| formula | symmetry | case | method | remark | result |
|---|---|---|---|---|---|
| amorphous indium gallium zinc oxide with an atomic ratio of In:Ga:Zn = 1:1:4 | - | O atom (bonded to 1 Ga and 2 Zn; to 1 Ga and 3 Zn without the defect; 2.69 Å from the defect) at an O vacancy holding one H (charge +1; as H on metal; the missing O was bonded to 1 In, 1 Ga and 2 Zn; nearest metals Ga at 1.9 Å, Zn at 2.0 Å, In at 2.5 Å, Zn at 2.6 Å and Zn at 3.3 Å) | HSE06 on r2SCAN geometries | such values missed their lab check; a learned potential made the glass; the sign means little, as η is near 1 | ¹⁷O quadrupole coupling constant (C_Q) -1.83 MHz |
| α-quartz SiO2 | P3221 | N on O's site, net spin 2 μB at charge +1 and 1 μB at charge 0 | DFT-r2SCAN | from an extrapolated curve; such barriers missed their lab check, and real ones can be far lower | ΔEb for hole capture, q = 0 (classical, from potential energy curves along the configuration coordinate) 0.08 eV; Marcus activation energy for hole capture by the defect in charge state 0 0.10 eV |
| a-InGaZnO₄ (low density, 5.24 g/cc) | - | O atom (bonded to 3 In; 3.49 Å from the defect) at interstitial H (charge -1; as H on metal; nearest metals Ga at 1.6 Å, Ga at 2.5 Å, In at 2.7 Å, Ga at 3.2 Å and Ga at 3.8 Å) | DFT-r2SCAN | not checked against measurements; a learned potential made the glass; usually not the lowest form at this charge; without the cell's charged background, about 0.2 eV higher per unit of positive charge; with the core hole its sign may differ | initial-state ΔBE(O 1s) vs. the O mean in the defect-free film 0.10 eV; initial-state oxygen 1s core-electron binding energy minus that of the same atom without the defect -0.03 eV |
| monoclinic hafnium oxide | #14 | interstitial tungsten (Wᵢ) diffusion, path: the lowest for long-range travel along one line, charge +2 | DFT-HSE06 | a change of spin could lower the barrier; a rival form or path lies close; not checked against measurements | lowest principal component of the activation elastic dipole tensor, transition state minus the orientation average of the ground state (positive if the crystal expands) 1.4 eV; intermediate principal component of the activation elastic dipole, saddle point minus orientation-averaged ground state (positive if it expands the crystal) 11.3 eV; ΔP_max, largest principal elastic dipole of the transition state after subtracting the orientation-averaged ground-state dipole (positive for dilatation of the crystal) 16.9 eV |
| N on O's site in amorphous In-Ga-Zn oxide (In:Ga:Zn = 2:3:1) | - | at an O site originally bonded to Ga at 1.84 Å, Ga at 1.85 Å, In at 2.16 Å | DFT-HSE06 | a learned potential made the glass; not checked against measurements, and a related check on crystals missed; the RPA puts such levels lower in energy; one site in one model | Ec − ε(-/+) 1.38 eV |
| TiSi2 | Fddd | S migration by the interstitial mechanism, at rest S takes a site of Si and pushes that atom out, with a the shortest axis and c the longest, in the fastest direction, along [001] | r2SCAN+rVV10 + harmonic transition-state theory on rescaled r2SCAN geometries and vibrations | not checked against measurements; most of the impurity would be trapped at vacancies, so a measured diffusivity would be lower | common logarithm of the diffusion constant in m² s⁻¹ at 100 °C -23.4; common logarithm of the diffusion constant in m² s⁻¹ at 400 °C -15.8; common logarithm of the diffusion constant in m² s⁻¹ at 800 °C -12.3; effective activation energy of diffusivity, −kB d(ln D)/d(1/T), at 400 °C 1.26 eV; log10 D0 (D0 in m²/s, T = 400 °C) -6.3 |
| CH₂CCHC(CH₂)O/Mo(110) adsorption system | - | - | r2SCAN+rVV10//rev-vdW-DF2 | the same calculation in rev-vdW-DF2 missed its lab check | formation energy relative to CH₄(g), H₂O(g) and H₂(g) 3.40 eV |
| Gd/F co-substituted polar orthorhombic ZrO₂, Gd at 12.5% of the cation sublattice and F at 6.25% of the anion sublattice | - | 0 GPa, Zr₂₈Gd₄O₆₀F₄ quasirandom supercell, single configuration | DFT-r2SCAN | not checked against measurements | Hill average of the bulk modulus, KH 196 GPa; Hill-averaged shear modulus 95 GPa |